## SrCu in No. 194
HSE06 results
bulk modulus: 23 GPa

## sodium hydrogen selenide in No. 11
HSE06 results
bulk modulus: 18 GPa

## Ga3Al3As2Sb4 in No. 156
PBEsol results
bulk modulus: 56 GPa

## HfCuSi in No. 194
PBEsol results
bulk modulus: 159 GPa

## PtPd3Ni4 in I4/mmm
EAM (force field) results
bulk modulus: 170 GPa

## Sc2PdCu2 in No. 139
PET-MAD-S 1.6 (machine-learned potential) results
bulk modulus: 99 GPa

## Pd4In3Sn2 in C2/m
PET-OMat-S (machine-learned potential) results
bulk modulus: 57 GPa

## In6Ga2N in No. 225, using the Sc6Ga2N cell parameters
HSE06 results
bulk modulus: 111 GPa